First-principles data

* AgCuS (space group P63/mmc): DFT (r2SCAN) (remark: without LO-TO splitting) highest phonon wavenumber at q = 0 (without LO–TO splitting) 231 cm-1
* Y2SiMoO8 (space group I-4), (001) in-plane biaxial strain of +2.4%: DFT (PBEsol) volume 12 Å^3/atom
* InSbSSe2 (space group P3m1): PET-OMAD-S+D3(BJ) (machine-learned potential) (remark: without LO-TO splitting) highest phonon wavenumber at q = 0 (without LO–TO splitting) 236 cm-1
* MnTlAl2 (space group I4/mmm): PET-OMat-S (machine-learned potential) (remark: not the ground state) E_form 0.2 eV atom⁻¹
* Ta2Co3Cu (space group R-3m): WC volume 13 Å^3/atom
* HfPtO4 (space group I41md): DFT (r2SCAN) effective mass of electrons 1.03 m_0
* Ag2ZnSiO4 (space group Pc), under uniaxial strain of +0.5% in the [001] direction: DFT (PBEsol) lowest Γ-point phonon frequency excluding acoustic modes (imaginary reported as negative) 40.25 cm-1
* CaMgSe2 (space group R3m): vdW-DF-C09 effective mass of electrons 0.84 m_0